Calculated properties

| Crystal | Case | Functional | Remark | (210) surface area fraction [%] |
|---|---|---|---|---|
| the Wulff shape of antipolar orthorhombic (Pbca) HfO2 | long axis a, with water at a chemical potential of -1.0 eV from a free molecule's energy at 0 K, built from the faces (001), (010), (011), (100), (201), (210), (211) | r2SCAN+rVV10 | not checked against measurements | 29 |